| Crystal | Space group | Case | Functional | Result |
|---|---|---|---|---|
| Li5PO5 | C2/m | - | HSE06+BSE | Eb (lowest direct exciton) 1.123 eV; photon energy of the first optically allowed exciton resonance 4.582 eV; real part of the complex refractive index at 589 nm with excitonic effects 1.793 |
| CS2 | Pbcn | at 1 GPa | HSE06+BSE | Eb (lowest direct exciton) 2.000 eV |